DFT results

1. Si atom adsorbed on the Si-terminated (001) surface of WSi₂ (space group C11b), bulk-truncated surface, most stable termination: DFT-PBEsol (remark: not checked against measurements; this ideal face wouldn't be stable in equilibrium; may not be converged with the cell's size) effective energy of formation at 300 °C with respect to the bulk stoichiometric crystal -0.97 eV